Simulation summary

When the gas-phase reaction Al(N(CH3)2)2(MeCp) → AlH(N(CH3)2)2 + cyclo[C(CH2)CHCHCHCH] is calculated with RPBE//PBE0-D3(BJ) (remark: the same calculation in ωB97M-V missed its lab check on main-group barriers; a bond opens before this saddle, over an unknown barrier), the activation enthalpy of an individual reaction step at 298 K is 172.8 kJ mol⁻¹.

We ran scalar-relativistic ωB97M-V on a free pair of neutral argon and zinc atoms (state: lowest found, energy reference: free atoms) (remark: not checked against measurements) and found that its pair potential V(r) at r = 0.2 Å is 10134.7 eV, its pair potential V(r) at r = 0.25 Å is 6265.1 eV, its pair potential V(r) at r = 0.3 Å is 4032.3 eV, its pair potential V(r) at r = 0.35 Å is 2720.0 eV, its pair potential V(r) at r = 0.4 Å is 1920.7 eV and its pair potential V(r) at r = 0.45 Å is 1407.1 eV.

When an O atom (bonded to 2 Hf at 2.02 to 2.07 Å and 1 Mo at 2.02 Å; 2.1 Å into the monoclinic HfO2(010) from the electrode's outer plane) in a stack of monoclinic HfO2(010) between Mo(110) electrodes is calculated with r²SCAN ΔSCF (remark: atoms' shifts narrowly missed their lab check; one small model of the interface; the shift's zero is unsure by a few tenths of an eV), the ΔEB(O 1s) relative to the m-HfO2(010) average taken 3–5.5 Å from the metal electrode is -0.91 eV.

We ran r²SCAN+rVV10 on one H2O molecule in borophosphosilicate glass with three B and two P to 14 Si (modelled as Si28B6P4O75) (at one cell's lowest site, centred 2.32 Å from the nearest atom of the undisturbed glass, closest contact H to O 1.54 Å) (remark: not checked against measurements; the glass is a bond-switching model) and found that its E_sol (vs. free gas, < 0 if bound) is -0.98 eV and its ZPE correction to the solution energy is 0.14 eV.